DFT results

## rock-salt MgO with 1 Zn for Mg in 16 formula units, stress-free, space group Im-3m
r²SCAN+rVV10 results
remark: not checked against measurements
average Mg–ligand bond length: 2.094 angstrom
minimum bond length around Mg: 2.070 angstrom
ECN of Mg: 6
maximum atomic displacement of Mg relative to its ideal position: 0.00 angstrom
average Zn–ligand bond length: 2.122 angstrom
minimum bond length around Zn: 2.122 angstrom